Task: estimate the DFT (r2SCAN) result for the (111) surface of NbSi31 in I-43m.
Answer: surface energy 1.4 J/m²

Task: estimate the r2SCAN+rVV10 result for the (10-11) surface of AlB2-type tantalum diboride in P6/mmm.
Answer: surface energy 1.8 J/m²

Task: estimate the r2SCAN+rVV10 result for the (11-22) surface of AlB2-type hafnium diboride.
Answer: surface energy 3.5 J/m²

Q: What does DFT (r2SCAN) give for the (100) surface of GeSi31 in I-43m?
A: The surface energy is 1.6 J/m².